Formula & Theory & Remark & Result \\
\hline
MoCl$_{4}$ + HBr → MoBrCl$_{3}$ + HCl (gas-phase protonolysis) & PW6B95-D3(BJ)//ωB97X-D3(BJ) & the same calculation in ωB97M-V missed its lab check on transition metals' reaction enthalpies & reaction enthalpy at 298 K -8.4 kJ/mol \\
gas-phase reaction Si(CH$_{3}$)$_{2}$(N(CH$_{3}$)$_{2}$)(OH) + H$_{2}$O → Si(CH$_{3}$)(N(CH$_{3}$)$_{2}$)(OH)$_{2}$ + CH$_{4}$ & ωB97M-V//ωB97X-D3(BJ) & - & reaction enthalpy at 298 K -116.4 kJ/mol; Gibbs energy of reaction at 100 °C and 1 bar -112.5 kJ/mol; Gibbs energy of reaction at 200 °C and 1 bar -111.2 kJ/mol; Gibbs energy of reaction at 300 °C and 1 bar -109.9 kJ/mol; Gibbs energy of reaction at 400 °C and 1 bar -108.4 kJ/mol \\
Mo(NH$_{2}$)F$_{5}$ + NH$_{3}$ → Mo(NH$_{2}$)$_{2}$F$_{4}$ + HF (gas-phase protonolysis) & CCSD(T)//ωB97X-D3(BJ) & the same calculation in ωB97M-V missed its lab check on transition metals' reaction enthalpies & reaction enthalpy at 298 K 8.4 kJ/mol \\
exchange reaction SiCl(CH$_{2}$CH$_{3}$)$_{2}$(CH$_{3}$)(g) + Zn(C$_{2}$H$_{5}$)$_{2}$(g) → SiCl(CH$_{2}$CH$_{3}$)$_{3}$(g) + Zn(C$_{2}$H$_{5}$)(CH$_{3}$)(g) & r²SCAN-D4//ωB97X-D3(BJ) & not checked against measurements & reaction enthalpy at 298 K -9.5 kJ/mol \\
Hf(NH$_{2}$)F$_{3}$ + NH$_{3}$ → Hf(NH$_{2}$)$_{2}$F$_{2}$ + HF (gas-phase protonolysis) & PW6B95-D3(BJ)//ωB97X-D3(BJ) & the same calculation in ωB97M-V missed its lab check on transition metals' reaction enthalpies & reaction enthalpy at 298 K 111.5 kJ/mol \\
the gas-phase protolysis Al(OH)Cl2 + H2O → Al(OH)2Cl + HCl & CCSD(T)//ωB97X-D3(BJ) & - & reaction enthalpy at 298 K 16.3 kJ/mol \\
homogeneous gas reaction GeH$_{4}$ + NH$_{2}$ → GeH$_{3}$ + NH$_{3}$ (abstraction route) & PW6B95-D3(BJ)//ωB97X-D3(BJ) & - & reaction enthalpy at 298 K -89.4 kJ/mol \\
the gas-phase abstraction Sn(CH3)4 + Br → Sn(CH2)(CH3)3 + HBr & PW6B95-D3(BJ)//ωB97X-D3(BJ) & - & reaction enthalpy at 298 K 65.7 kJ/mol \\
MoO(OH)$_{3}$Cl + H$_{2}$O → MoO(OH)$_{4}$ + HCl (gas-phase protonolysis) & CCSD(T)//ωB97X-D3(BJ) & the same calculation in ωB97M-V missed its lab check on transition metals' reaction enthalpies & reaction enthalpy at 298 K 35.0 kJ/mol \\
gas-phase protolysis Al(N(CH$_{3}$)$_{2}$)3 + CH$_{3}$SH → Al(N(CH$_{3}$)$_{2}$)2(CH$_{3}$S) + HN(CH$_{3}$)$_{2}$ & r²SCAN-D4//ωB97X-D3(BJ) & - & reaction enthalpy at 298 K -18.1 kJ/mol \\
the gas-phase ligand exchange Hf(N(CH3)2)4 + AlH(CH3)2 → HfH(N(CH3)2)3 + Al(N(CH3)2)(CH3)2 & r²SCAN-D4//ωB97X-D3(BJ) & not checked against measurements & reaction enthalpy at 298 K -3.6 kJ/mol \\
exchange reaction GaF$_{3}$(g) + SiH$_{2}$I$_{2}$(g) → GaF$_{2}$I(g) + SiH$_{2}$FI(g) & r²SCAN-D4//ωB97X-D3(BJ) & not checked against measurements & reaction enthalpy at 298 K -105.5 kJ/mol \\